{"compound": "bare monoclinic HfO2(-111)", "system": "C atom (bonded to 3 H and N; one of 6 alike) of intact adsorbed SiH(NMe2)3, coverage 0.76 per nm²", "method": "r2SCAN+rVV10", "r(C-H) [Å]": 1.09, "r(C-N) [Å]": 1.48, "height relative to the topmost heavy atom of the surface before adsorption [Å]": 2.1}
{"compound": "(101) surface of α-cristobalite SiO2 with 4.9 F/nm²", "system": "ligand transfer F* + SiHCl(CH3)2 → H* + SiFCl(CH3)2, which hands H to a top Si atom (originally bonded to 3 O and 1 F), 1.63 nm² cell", "method": "transition-state theory on HSE06-D3(BJ)//r2SCAN+rVV10", "remark": "r2SCAN+rVV10 missed its lab check on barriers", "log10 of the rate per empty site in s⁻¹ for gas-phase reactant at 1 Torr crossing the barrier at 150 °C": -16.5, "log10 of the rate per empty site in s⁻¹ for gas-phase reactant at 1 Torr crossing the barrier at 250 °C": -13.3, "log10 of the rate per empty site in s⁻¹ for gas-phase reactant at 1 Torr crossing the barrier at 350 °C": -11.1, "log10 of the surface reaction rate constant in s⁻¹ at 150 °C, from the adsorbed state": -10.0, "log10 of the surface reaction rate constant in s⁻¹ at 250 °C, from the adsorbed state": -5.9, "log10 of the surface reaction rate constant in s⁻¹ at 350 °C, from the adsorbed state": -3.1}